DFT results

hybrid DFT (HSE06) predicts that an aluminum–nitrogen divacancy (V_Al–V_N) in wurtzite AlN in P6_3mc, hexagonal (charge +3, spin 3/2, about Cs symmetry, nucleus: Al with 4 N at 1.87 to 1.88 Å, 1.88 Å from the atom with the most spin) (remark: a state with opposed spins is lower; the ground state is unsure; the isotropic part lacks core polarization) has an aluminum-27 A-tensor principal value closest to zero of -9.56 MHz, a ²⁷Al principal hyperfine constant A_ii (middle in magnitude) of -10.8 MHz and a principal ²⁷Al hyperfine coupling of largest magnitude of -10.9 MHz.

hybrid DFT (HSE06) gives a P atom occupying an Al lattice site (P_Al) in alpha-Al2O3 in R-3c, rhombohedral (charge -1, spin 1/2, about C3 symmetry, nucleus: Al with 6 O at 1.84 to 1.98 Å, 3.19 Å from the atom with the most spin, mean of 3 alike) (remark: the isotropic part lacks core polarization) an aluminum-27 A-tensor principal value closest to zero of 0.51 MHz, a ²⁷Al principal hyperfine constant A_ii (middle in magnitude) of 0.66 MHz and a principal ²⁷Al hyperfine coupling of largest magnitude of 2.57 MHz.